First-principles data

According to r²SCAN, monoclinic TiNbMoSi$_{6}$ (P2, no. 3) (+2.25% biaxial strain in the (001) plane, other dimensions held) (remark: doubtful) has an energy relative to the unstrained structure of 20.04 meV per atom.

According to PBEsol, tetragonal SnGeSeTe (P4mm, no. 99) (+1.5% uniaxial strain along [100]) has an energy relative to the unstrained structure of 0.900 meV per atom and a uniaxial stress σ (positive in tension) of 0.721 GPa.

According to PBEsol, BaSr2Ti3O9 (Cmmm) (+2% biaxial strain in the (001) plane, other dimensions held) (remark: doubtful) has an energy relative to the unstrained structure of 11.82 meV per atom.

At the PBE level, rhombohedral NaLiTa$_{2}$O$_{6}$ (R32, no. 155) (+1.5% uniaxial strain along [1-100]) shows an energy relative to the unstrained structure of 1.742 meV per atom and a uniaxial stress σ (positive in tension) of 3.199 GPa.

According to rigid-ion Morse (force field), wurtzite magnesium oxide (P6$_{3}$mc, no. 186) (+2.25% biaxial strain in the (0001) plane) (remark: doubtful: it relaxed to a cell whose proportions differ from the given one's by over 8%) has an energy relative to the unstrained structure of -16.86 meV per atom and an average in-plane stress (tensile positive) of -10.96 GPa.

At the PBE level, zinc blende gallium antimonide (-2.4% uniaxial strain along [001]) shows an energy relative to the unstrained structure of 2.681 meV per atom and a uniaxial stress σ (positive in tension) of -1.215 GPa.

At the SevenNet-l3i5 (machine-learned potential) level, CoNi2Si6 (I4/mmm) (-1% biaxial strain in the (110) plane) shows an energy relative to the unstrained structure of 0.768 meV per atom and an average in-plane stress (tensile positive) of -0.925 GPa.

At the MACE-MPA-0 (machine-learned potential) level, monoclinic FeCoPt$_{2}$B$_{4}$ (Pm, no. 6) (-0.8% biaxial strain in the (100) plane) (remark: doubtful: it relaxed to a cell whose proportions differ from the given one's by over 8%) shows an energy relative to the unstrained structure of 0.924 meV per atom and an average in-plane stress (tensile positive) of -1.942 GPa.

According to PET-OMat-S (machine-learned potential), trigonal In$_{3}$Ga$_{3}$Al$_{2}$As$_{8}$ (P3m1, no. 156) (-2.4% biaxial strain in the (0001) plane) has an energy relative to the unstrained structure of 11.94 meV per atom and an average in-plane stress (tensile positive) of -3.188 GPa.

According to PET-OMAD-S (machine-learned potential), monoclinic HfZr$_{2}$TiSi$_{4}$ (Pm, no. 6) (-2% biaxial strain in the (001) plane) has an energy relative to the unstrained structure of 12.97 meV per atom and an average in-plane stress (tensile positive) of -6.497 GPa.

According to PET-OMat-S (machine-learned potential), tetragonal tungsten disilicide (I4/mmm, no. 139) (+2% uniaxial strain along [001], other dimensions held) has an energy relative to the unstrained structure of 7.656 meV per atom and a uniaxial stress σ (positive in tension) of 8.776 GPa.

According to PBEsol, wurtzite InN (P63mc) (+1.5% biaxial strain in the (0001) plane) has an energy relative to the unstrained structure of 5.053 meV per atom and an average in-plane stress (tensile positive) of 3.572 GPa.

At the PET-OMat-S (machine-learned potential) level, cubic Ti$_{3}$Pt (Pm-3n, no. 223) (+3% uniaxial strain along [111], other dimensions held) shows an energy relative to the unstrained structure of 9.626 meV per atom and a uniaxial stress σ (positive in tension) of 6.343 GPa.

At the PBE+D3(BJ) level, trigonal Ga$_{2}$TeSe (P3m1, no. 156) (+1.6% uniaxial strain along [11-20]) shows an energy relative to the unstrained structure of 1.386 meV per atom and a uniaxial stress σ (positive in tension) of 1.079 GPa.

According to MACE-MPA-0 (machine-learned potential), hexagonal MgAu$_{2}$Al (P6$_{3}$/mmc, no. 194) (-3% uniaxial strain along [0001], other dimensions held) has an energy relative to the unstrained structure of 7.827 meV per atom and a uniaxial stress σ (positive in tension) of -4.903 GPa.

At the rigid-ion Morse (force field) level, orthorhombic SnSi$_{2}$O$_{6}$ (C222, no. 21) (+1.5% biaxial strain in the (001) plane) shows an energy relative to the unstrained structure of 2.213 meV per atom and an average in-plane stress (tensile positive) of 1.401 GPa.

At the PET-OMAD-S (machine-learned potential) level, monoclinic HfSi$_{2}$N$_{4}$ (Cc, no. 9) (-2.4% uniaxial strain along [100]) shows an energy relative to the unstrained structure of 5.223 meV per atom and a uniaxial stress σ (positive in tension) of -6.654 GPa.

According to PET-OMat-S+D3(BJ) (machine-learned potential), orthorhombic Ga$_{3}$AlAs$_{4}$ (Amm2, no. 38) (-4.5% uniaxial strain along [001], other dimensions held) has an energy relative to the unstrained structure of 15.06 meV per atom and a uniaxial stress σ (positive in tension) of -4.715 GPa.

At the r2SCAN+D3(BJ) level, cubic GeBr$_{4}$ (germanium tetrabromide) (P-43m, no. 215) (+4.5% biaxial strain in the (001) plane, other dimensions held) shows an energy relative to the unstrained structure of 3.577 meV per atom and an average in-plane stress (tensile positive) of 0.340 GPa.

According to GFN1-xTB (tight binding), trigonal InGa$_{7}$P$_{8}$ (P3m1, no. 156) (+2% biaxial strain in the (0001) plane) has an energy relative to the unstrained structure of 8.412 meV per atom and an average in-plane stress (tensile positive) of 2.846 GPa.

According to LDA, rhombohedral Ge$_{5}$Si$_{3}$ (R3m, no. 160) (+3% biaxial strain in the (0001) plane) has an energy relative to the unstrained structure of 21.36 meV per atom and an average in-plane stress (tensile positive) of 5.142 GPa.

At the MACE-MPA-0+D3(BJ) (machine-learned potential) level, T2-MgAl2C2 (P-3m1) (+2.4% biaxial strain in the (0001) plane, other dimensions held) shows an energy relative to the unstrained structure of 17.33 meV per atom and an average in-plane stress (tensile positive) of 9.638 GPa.

According to PBE, monoclinic InCu$_{3}$O$_{2}$ (P2, no. 3) (+1.2% uniaxial strain along [100]) has an energy relative to the unstrained structure of 0.066 meV per atom and a uniaxial stress σ (positive in tension) of 0.184 GPa.

At the MACE-MPA-0 (machine-learned potential) level, tetragonal Ge$_{2}$SiN$_{4}$ (I-42d, no. 122) (+2% biaxial strain in the (001) plane) shows an energy relative to the unstrained structure of 8.041 meV per atom and an average in-plane stress (tensile positive) of 5.880 GPa.

According to PBEsol, monoclinic AlTaO$_{4}$ (aluminum tantalate) (C2/m, no. 12) (-2.4% biaxial strain in the (001) plane) (remark: doubtful) has an energy relative to the unstrained structure of 18.57 meV per atom.

At the PET-OMAD-S (machine-learned potential) level, monoclinic YScSi$_{2}$O$_{7}$ (C2, no. 5) (+1% biaxial strain in the (001) plane, other dimensions held) shows an energy relative to the unstrained structure of 2.494 meV per atom and an average in-plane stress (tensile positive) of 3.236 GPa.

According to PBE, MgZnSn2O6 (R3) (+2% biaxial strain in the (0001) plane) has an energy relative to the unstrained structure of 9.238 meV per atom and an average in-plane stress (tensile positive) of 6.409 GPa.

At the MACE-MPA-0 (machine-learned potential) level, tetragonal Li$_{3}$PS$_{4}$ (lithium thiophosphate) (I-42m, no. 121) (+1.5% biaxial strain in the (110) plane) shows an energy relative to the unstrained structure of 1.268 meV per atom and an average in-plane stress (tensile positive) of 0.678 GPa.

According to PET-MAD-S 1.6 (machine-learned potential), CoBiTe (P2/m) (+2.4% uniaxial strain along [100], other dimensions held) has an energy relative to the unstrained structure of 4.718 meV per atom and a uniaxial stress σ (positive in tension) of 2.743 GPa.

According to PET-MAD-S 1.6 (machine-learned potential), double perovskite LiLa$_{2}$TaO$_{6}$ (+2% biaxial strain in the (001) plane, other dimensions held) has an energy relative to the unstrained structure of 6.879 meV per atom and an average in-plane stress (tensile positive) of 4.078 GPa.

According to MACE-MPA-0+D3(BJ) (machine-learned potential), monoclinic Sc$_{3}$Ga$_{2}$N$_{5}$ (C2/m, no. 12) (-2.25% biaxial strain in the (001) plane, other dimensions held) has an energy relative to the unstrained structure of 18.79 meV per atom and an average in-plane stress (tensile positive) of -13.55 GPa.

At the PBE level, ZrTi3O8 (C222) (-1.5% biaxial strain in the (010) plane) shows an energy relative to the unstrained structure of 4.401 meV per atom and an average in-plane stress (tensile positive) of -3.785 GPa.